First-principles data

Al3NPAs [No. 156] by vdW-DF-cx => volume 18.0 Å³/atom
Hf2ZrTiN4 [No. 10] by MACE-MPA-0 (machine-learned potential) => bulk modulus 264 GPa
Ge11Si [No. 8] by PET-OMAD-S (machine-learned potential) => lowest optical phonon at the zone centre (negative if imaginary) 54.81 cm⁻¹
rocksalt potassium bromide [No. 225] by WC+SOC => theoretical smallest direct gap 4.255 eV; vs lab value: band gap 7.4 eV (rock salt, mostly low-temperature values)
HfSiN2O [P21] by GW (G₀W₀@PBE) => theoretical smallest direct gap 4.962 eV
ScLu2AlO6 [No. 187] by PBE => volume 12.5 Å³/atom
Mn5CdSe [P4/mmm], +0.8% biaxial strain in the (001) plane by PET-OMat-S (machine-learned potential) => energy relative to the unstrained cell 0.744 meV/atom, mean in-plane stress, positive in tension 0.899 GPa
HfTaSiGe [No. 25] by PET-OMAD-S (machine-learned potential) (remark: doubtful: it relaxed to a cell whose proportions differ from the given one's by over 8%) => bulk modulus 149 GPa